Simulation summary

CaGaH5 (space group P21) by r2SCAN meta-GGA (remark: without LO-TO splitting) -> ω_max(Γ) 1972 1/cm